Formula & Symmetry & Case & Theory & Surface energy [J m-2] \\
\hline
La2InGe2 & P4/mbm & (100)-oriented surface & DFT-PBE & 0.80 \\